Computed values

r2SCAN+rVV10 run on one Mg adatom at the triangular-microfaceted B step of the Ag(111) surface finished: E(step foot) − E(terrace) = -0.523 eV
DFT (PBEsol) run on one Ag adatom at the triangular-microfaceted B step of the Pt(111) surface finished: E(step foot) − E(terrace) = -0.565 eV